First-principles data

Formula & System & Theory & Remark & Result \\
\hline
non-crystalline In-Ga oxide of metal composition In:Ga = 1:2 & In atom (bonded to 6 O at 2.07 to 2.54 Å), pristine, quenched model 6 & r2SCAN & such values missed their lab check, which had only other elements; a learned potential made the glass & C_Q(¹¹⁵In) 287 MHz; electric-field-gradient (EFG) asymmetry η 0.55 \\
amorphous mixed oxide of indium, gallium and zinc in the atomic proportions 1:4:1 & Ga atom (bonded to 4 O; to 5 O without the defect; 2.88 Å from the defect) at interstitial H (charge -1; as a hydroxyl; nearest metals Zn at 2.4 Å, Ga at 2.5 Å, In at 2.6 Å, Zn at 2.7 Å and Zn at 2.7 Å) & r2SCAN & such values missed their lab check; a learned potential made the glass; it may ionize in a larger cell; metals trap two of the electrons, and in HSE06 such forms are almost never as stable as charge +1 & ⁷¹Ga C_Q -29.3 MHz; electric-field-gradient (EFG) asymmetry η 0.07 \\